Computed values

formula; space group; theory; ΔH_mix relative to ZrMoSi (I4/mmm) and ZrWSi (I4/mmm) [meV/atom]
ordered ZrMo0.5W0.5Si; C2/m; PET-MAD-S 1.6 (machine-learned potential); 5.852